DFT results

An O atom (bonded to 1 In and 3 Zn; 3.72 Å from the defect) at interstitial H (charge +1; as a hydroxyl; nearest metals Zn at 2.3 Å, Ga at 2.4 Å, In at 2.5 Å, In at 2.8 Å and Zn at 3.0 Å) in melt-quenched amorphous InGaZnO4 (quench rate 3 K/ps) was studied in HSE06 on r²SCAN geometries (remark: such values missed their lab check; a learned potential made the glass; includes a lasting rearrangement of the glass), where its ¹⁷O quadrupolar coupling constant C_Q equals -3.07 MHz. Within LAK on r²SCAN geometries, an O atom (bonded to 1 In and 3 Zn; 3.04 Å from the defect) at interstitial H (charge +1; as a hydroxyl; nearest metals Zn at 2.1 Å, Zn at 2.4 Å, In at 2.6 Å, In at 2.7 Å and Zn at 2.7 Å) in amorphous InZnO_x (In/Zn = 1/3) (remark: such values missed their lab check; a learned potential made the glass; includes a lasting rearrangement of the glass; the sign means little, as η is near 1) is found to have a ¹⁷O quadrupolar coupling constant C_Q of -1.23 MHz. An O atom (bonded to 2 In and 1 Zn at 1.93 to 2.21 Å) in amorphous In-Ga-Zn-O (In:Ga:Zn = 2:1:1) (no defects, quench #3) was studied in r²SCAN with semicore states (remark: such values missed their lab check; a learned potential made the glass), where its ¹⁷O quadrupolar coupling constant C_Q equals 1.89 MHz.